* In2S2Te (space group R3m): r²SCAN+D3(BJ) unit-cell parameter a 3.913 Å, c lattice constant 28.50 Å, ρ 5.555 g cm⁻³, ⟨d_NN⟩ 2.713 Å, shortest bond length from Te to its first coordination sphere 2.824 Å, distance from Te to its farthest first-shell neighbor 2.824 Å
* MgGaF5 (space group C2/c): HSE shortest bond length from F to its first coordination sphere 1.825 Å, distance from F to its farthest first-shell neighbor 2.064 Å
* Pb4HgSeTe4 (space group I4mm): r²SCAN+rVV10 DOS near E_F (about ±0.2 eV) 0.278 states/eV per atom
* MoAu2 (space group P6/mmm): MACE-MPA-0 (machine-learned potential) bulk modulus B 178 GPa
* CdSnSSe (space group Pmm2), at 2 gigapascals: optB86b-vdW DOS near E_F (about ±0.2 eV) 0.267 states/eV per atom
* CdHfN2 (space group I41/amd): HSE conduction-band effective mass 0.24 m_e
* BaScAuTe3 (space group Cmcm), -1.6% biaxial strain in the (001) plane: revPBE0 calculated band gap E_g 1.54 eV
* TaAl8 (space group I4/mmm): HISS+SOC calculated band gap E_g 0.00 eV
* PuOs2Sn2 (space group I4/mmm): r²SCAN E_f 0.08 eV per atom
* LiY2RuO6 (space group C2/m): HSE calculated band gap E_g 2.21 eV
* ScTa5 (space group Cmmm), at 1 GPa: optPBE-vdW DOS near E_F (about ±0.2 eV) 1.391 states/eV per atom, ΔH relative to Cm -90.29 meV per atom
* Kr (krypton) (space group P63/mmc): DFT-LDA conduction-band effective mass 0.40 m_e; vs measured: Kr (solid, Fm-3m): electron mass 0.5 m_e (from Wannier series of methyl iodide impurity, impurity absorption spectra)